With r²SCAN+U+rVV10, we obtain for CoMnO4 (#25) an E_f of -1.17 eV atom⁻¹.

With DFT (r2SCAN), we obtain for TiTaB2 (#38) an E_f of -0.92 eV atom⁻¹.

Calculations on LiMgScTeO6 (#1) with DFT (r2SCAN) yield an E_f of -2.42 eV atom⁻¹.

Calculations on RhNbO4 (#60) with r²SCANh yield an E_f of -2.08 eV atom⁻¹.

With rev-vdW-DF2, we obtain for Zr2TeI2 (#8) an E_f of -0.91 eV atom⁻¹.

With r²SCAN+U+rVV10, we obtain for Mn13V2O30 (#148) an E_f of -1.84 eV atom⁻¹.

With DFT (PBEsol), we obtain for Au2SiSe3 (Cc) an E_f of -0.14 eV atom⁻¹.

With r²SCAN+rVV10, we obtain for MoSi2N4 (#160) an E_f of -1.14 eV atom⁻¹.

With DFT (r2SCAN), we obtain for ZnTi2O4 (#92) an E_f of -2.74 eV atom⁻¹.

Calculations on CsTe4 (P21/c) with r²SCAN+rVV10 yield an E_f of -0.44 eV atom⁻¹.

With DFT (r2SCAN), we obtain for Fe2B3 (P63/mmc) an E_f of -0.05 eV atom⁻¹.

With DFT (r2SCAN), we obtain for Hf5Ir2Cu3AlSn4 (P1) an E_f of -0.57 eV atom⁻¹.

With r²SCAN+D4, we obtain for TaSe2 (#51) an E_f of -0.89 eV atom⁻¹.

With DFT (r2SCAN), we obtain for CaMnPt6Al2 (I4/mmm) an E_f of -0.73 eV atom⁻¹.

With DFT (r2SCAN), we obtain for In2GaAlP4 (P-42c) an E_f of -0.49 eV atom⁻¹.

With DFT (r2SCAN), we obtain for MnAuHg (#129) an E_f of -0.11 eV atom⁻¹.

With DFT (r2SCAN), we obtain for Sn2(CN2)3 (#167) an E_f of 0.28 eV atom⁻¹.

With r²SCAN+rVV10, we obtain for BaSr2In4Se5 (P-3m1) an E_f of -1.36 eV atom⁻¹.

Calculations on Li2Al2GeTe6 (C2) with r²SCAN+rVV10 yield an E_f of -0.59 eV atom⁻¹.

Calculations on Pt7AuO15F (#144) with B3LYP yield an E_f of -0.39 eV atom⁻¹.

Calculations on KMnS2 (#119) with DFT (r2SCAN) yield an E_f of -1.06 eV atom⁻¹.

Calculations on Ba3Zr2Se2S5 (P42/mnm) with DFT (r2SCAN) yield an E_f of -2.17 eV atom⁻¹.

Calculations on BiTi6S13F (#146) with HSE06+D3 yield an E_f of -1.34 eV atom⁻¹.

Calculations on La2Ru2Sn (C2/c) with DFT (r2SCAN) yield an E_f of -0.48 eV atom⁻¹.